First-principles data

Calculations on the 12 O atoms (those within 4 Å of the defect) at interstitial H (charge -1; as H on metal; nearest metals Ga at 1.6 Å, Ga at 1.6 Å, Ga at 2.9 Å, Ga at 3.0 Å and Ga at 3.3 Å) in amorphous Ga-Zn oxide (Ga:Zn = 5:1) with DFT-r2SCAN (remark: not checked against measurements; a learned potential made the glass; usually not the lowest form at this charge; without the cell's charged background, about 0.2 eV higher per unit of positive charge) yield a mean initial-state O 1s binding-energy shift (relative to the same atoms without the defect) of -0.14 eV. With DFT-r2SCAN, we obtain for the 15 O atoms (those within 4 Å of the defect) at an O vacancy holding two H (charge 0; as two H on metals; the missing O was bonded to 4 Zn; nearest metals Zn at 1.6 Å, Zn at 1.8 Å, Zn at 2.3 Å, Zn at 2.6 Å and Zn at 3.4 Å) in amorphous gallium zinc oxide with an atomic Ga:Zn ratio of 1:2 (remark: not checked against measurements; a learned potential made the glass) a mean initial-state O 1s binding-energy shift (relative to the same atoms without the defect) of -0.02 eV. With DFT-r2SCAN, we obtain for the 10 non-hydroxyl O atoms (those within 4 Å of the defect) at interstitial H (charge -1; as a hydroxyl; nearest metals Ga at 2.3 Å, In at 2.5 Å, Ga at 2.5 Å, In at 2.6 Å and In at 2.9 Å) in amorphous In-Ga-Zn oxide (In:Ga:Zn = 3:2:1) (remark: not checked against measurements; a learned potential made the glass; metals trap two of the electrons, and in HSE06 such forms are almost never as stable as charge +1; includes a lasting rearrangement of the glass; without the cell's charged background, about 0.2 eV higher per unit of positive charge) a mean initial-state O 1s binding-energy shift (relative to the same atoms without the defect) of -0.21 eV.